formula, symmetry, system, method, remark, result
ferroelectric orthorhombic hafnia, -, "interstitial O adjacent to H in an interstitial position, charge +1, at a 3-fold site of O, C1 symmetry, local vibrational mode: the 3rd highest of 4, a bend or wag of H across its bond to O", RPBE at r²SCAN's lattice, the structure may be metastable in r2SCAN, wave number within the harmonic approximation 941 cm⁻¹
quartz (silicon dioxide), P3_221, "Cu in an interstitial position adjacent to B replacing Si, charge +1, C1 symmetry, local vibrational mode: the highest of 3", r2SCAN, "its lab check passed, but had no case like this; may lie within the host's longitudinal optical band", wave number within the harmonic approximation 1267 cm⁻¹; mode wavenumber in the harmonic approximation (defect B as B-10 rather than B-11) 1293 cm⁻¹; harmonic LVM frequency with one ¹⁶O located 1.39 Å from the defect B replaced by ¹⁸O 1255 cm⁻¹
(2×1) phase of H-covered Ge(001), -, "band of the rock of GeH2 bonded to two Ge (one mode per cell) at the reacting site before the step H* + H* → H2(g) (with both atoms from the first of two neighbouring top atoms that aren't dimerised (GeH-H and GeH-H); each site atom also has an outer H), 2.6 nm² surface cell", rev-vdW-DF2, -, wave number (harmonic) 309 cm⁻¹
(2×1) reconstruction of clean Si(001), -, "band of the twist of SiH2 bonded to Ge and Si (mixed with the rock of SiH3 bonded to Si; one mode per cell) at the reacting site after the step Si2H6(g) → Si2H5* + H* (at neighbouring atoms of two dimers in one row (bare Si and bare Ge)), 2.4 nm² surface cell", PBEsol, the product may have lower forms, wave number (harmonic) 638 cm⁻¹